{"formula": "Sn2SSeTe2", "sg": "No. 5", "xc": "PBEsol", "remark": "without LO-TO splitting", "highest zone-center phonon frequency [cm-1]": 294}
{"formula": "Ba3BeN2S", "sg": "No. 123", "xc": "PBEsol", "remark": "without LO-TO splitting", "highest zone-center phonon frequency [cm-1]": 1128}
{"formula": "SrBaBr2", "sg": "R-3m", "case": "on the lattice of SrCaBr2", "xc": "r2SCAN", "remark": "without LO-TO splitting", "highest zone-center phonon frequency [cm-1]": 164}
{"formula": "Sr3STe2", "sg": "P-3m1", "xc": "PBEsol", "remark": "without LO-TO splitting", "highest zone-center phonon frequency [cm-1]": 206}
{"formula": "MgNiO2", "sg": "No. 141", "xc": "PBEsol", "remark": "not the ground state; without LO-TO splitting", "highest zone-center phonon frequency [cm-1]": 483}
{"formula": "YAu", "sg": "No. 194", "xc": "r2SCAN", "remark": "without LO-TO splitting", "highest zone-center phonon frequency [cm-1]": 145}
{"formula": "BeCu2Cl4", "sg": "I-42m", "case": "at 4 GPa", "xc": "PBEsol", "remark": "without LO-TO splitting", "highest zone-center phonon frequency [cm-1]": 570}
{"formula": "TiNbAl4", "sg": "No. 38", "xc": "SevenNet-l3i5 (machine-learned potential)", "remark": "without LO-TO splitting", "highest zone-center phonon frequency [cm-1]": 343}
{"formula": "Lu5In", "sg": "P4/mmm", "case": "on the lattice of Y5In", "xc": "SevenNet-0 (machine-learned potential)", "remark": "without LO-TO splitting", "highest zone-center phonon frequency [cm-1]": 90}
{"formula": "BaNiSn2", "sg": "R-3m", "xc": "GAM", "remark": "without LO-TO splitting", "highest zone-center phonon frequency [cm-1]": 167}
{"formula": "SnTe3", "sg": "No. 123", "xc": "PBEsol", "remark": "without LO-TO splitting", "highest zone-center phonon frequency [cm-1]": 147}
{"formula": "trirutile-type MgBi2O6", "case": "-1% biaxial strain in the (001) plane", "xc": "r2SCAN", "remark": "without LO-TO splitting", "highest zone-center phonon frequency [cm-1]": 688}
{"formula": "Au3VSe4", "sg": "No. 215", "case": "+1.5% biaxial strain in the (110) plane", "xc": "r2SCAN", "remark": "without LO-TO splitting", "highest zone-center phonon frequency [cm-1]": 286}
{"formula": "Hf3Zn2In", "sg": "No. 123", "case": "+0.5% uniaxial strain along [001]", "xc": "r2SCAN", "remark": "without LO-TO splitting", "highest zone-center phonon frequency [cm-1]": 184}
{"formula": "MgBe4S2Se3", "sg": "No. 44", "case": "on the lattice of CdBe4S2Se3", "xc": "PBEsol", "remark": "without LO-TO splitting", "highest zone-center phonon frequency [cm-1]": 594}
{"formula": "ordered Hf0.5Ti0.5Ni3", "sg": "No. 187", "xc": "PET-OMat-S (machine-learned potential)", "remark": "without LO-TO splitting", "highest zone-center phonon frequency [cm-1]": 268}
{"formula": "YZn2Ga2", "sg": "No. 139", "case": "at 1.5 GPa", "xc": "HSE06", "remark": "without LO-TO splitting", "highest zone-center phonon frequency [cm-1]": 266}
{"formula": "RbF2", "sg": "No. 139", "case": "+3% uniaxial strain along [100], other dimensions held", "xc": "AM05", "remark": "without LO-TO splitting", "highest zone-center phonon frequency [cm-1]": 412}
{"formula": "WAl", "sg": "No. 123", "xc": "PBEsol", "remark": "without LO-TO splitting", "highest zone-center phonon frequency [cm-1]": 334}
{"formula": "Rb2NaRhI4Br2", "sg": "No. 12", "case": "at 2 GPa", "xc": "PBEsol", "remark": "without LO-TO splitting", "highest zone-center phonon frequency [cm-1]": 267}
{"formula": "Ta2Cu", "sg": "No. 140", "xc": "EAM (force field)", "remark": "without LO-TO splitting", "highest zone-center phonon frequency [cm-1]": 292}
{"formula": "Mg2Zn3Al", "sg": "No. 166", "case": "+1.6% biaxial strain in the (0001) plane", "xc": "r2SCAN", "remark": "doubtful: the k-mesh, or the interpolation on it, may be too coarse; without LO-TO splitting", "highest zone-center phonon frequency [cm-1]": 358}
{"formula": "TaSc2Ru3", "sg": "No. 123", "xc": "PET-MAD-S 1.6 (machine-learned potential)", "remark": "without LO-TO splitting", "highest zone-center phonon frequency [cm-1]": 293}
{"formula": "Ag5Pt", "sg": "Pmmm", "xc": "LDA", "remark": "without LO-TO splitting", "highest zone-center phonon frequency [cm-1]": 203}
{"formula": "B3As2Sb", "sg": "No. 115", "case": "on the lattice of B3P2Sb", "xc": "HSE06", "remark": "without LO-TO splitting", "highest zone-center phonon frequency [cm-1]": 802}
{"formula": "BaMgOPo", "sg": "No. 186", "xc": "PBEsol+D3(BJ)-ATM+SOC", "remark": "without LO-TO splitting", "highest zone-center phonon frequency [cm-1]": 624}
{"formula": "PdNiInSn", "sg": "No. 216", "xc": "PBEsol", "remark": "without LO-TO splitting", "highest zone-center phonon frequency [cm-1]": 147}
{"formula": "Y3PdHg2", "sg": "P-3m1", "xc": "PET-OMAD-S (machine-learned potential)", "remark": "without LO-TO splitting", "highest zone-center phonon frequency [cm-1]": 150}
{"formula": "Zr3CuAl3Sn2", "sg": "No. 189", "xc": "PET-MAD-S 1.6 (machine-learned potential)", "remark": "without LO-TO splitting", "highest zone-center phonon frequency [cm-1]": 308}
{"formula": "Hf2ZrIn3", "sg": "No. 65", "xc": "PBEsol", "remark": "without LO-TO splitting", "highest zone-center phonon frequency [cm-1]": 197}
{"formula": "CsClF6", "sg": "No. 148", "xc": "PBEsol+D3(BJ)", "remark": "without LO-TO splitting", "highest zone-center phonon frequency [cm-1]": 586}
{"formula": "Mg2Cd2ZnSe5", "sg": "No. 44", "xc": "PET-MAD-S 1.6 (machine-learned potential)", "remark": "without LO-TO splitting", "highest zone-center phonon frequency [cm-1]": 331}